Simulation summary

ZrMo2O8 in C2/m, +0.8% uniaxial strain along [001] by RS-DDH => calculated band gap 4.86 eV
URh2Ge2 in I4/mmm, +2.4% uniaxial strain along [100] by DFT (PBEsol) => calculated band gap 0.00 eV; vs lab value: unstrained URh2Ge2 (phase not stated): band gap 0 eV (a metal, no gap)
ZnCd₅SSe₅ in P3m1, No. 156, biaxial ε_∥ = -2%, (0001) plane by PBE0-1/3 => calculated band gap 2.74 eV
GaIn₇As₅Sb₃ in R3m, No. 160 by HSE06 hybrid DFT => calculated band gap 0.00 eV
Hf₂Ca₂S₃O₃ in Fmm2, No. 42 by DFT-LDA => calculated band gap 1.41 eV
Al₄InAs₄Sb in I-4m2, No. 119, biaxial ε_∥ = +2.4%, (001) plane by MN15 => calculated band gap 2.65 eV
NbF₄ (niobium tetrafluoride) in I4/mmm, No. 139 by r2SCAN meta-GGA => calculated band gap 0.00 eV
Hf6PtAl2 in P-62m by LAK => calculated band gap 0.00 eV